* m-HfO₂(1̄11) surface, modified from bare by replacing O with 2 F (5.3 nm⁻²), recoil ejection of HfF4 from the surface, kick along the outward normal to the group HfF4 as a whole with ligands that it shared with its neighbours, which has 3 Hf-O, 1 Hf-F and 4 F-Hf bonds to the surface and whose Hf lies 1.86 Å below the highest atom, 1.31 nm² cell at 0 K, one trajectory after a recoil of 15.76 eV: r2SCAN molecular dynamics (remark: may be off, as the trajectory didn't conserve energy well) rise in potential energy 15.62 fs into the simulation 1.87 eV, rise in potential energy 34.13 fs into the simulation 3.51 eV, rise in potential energy 52.71 fs into the simulation 5.46 eV, rise in potential energy 76.64 fs into the simulation 8.59 eV, rise in potential energy 103.64 fs into the simulation 9.24 eV, rise in potential energy 133.47 fs into the simulation 9.69 eV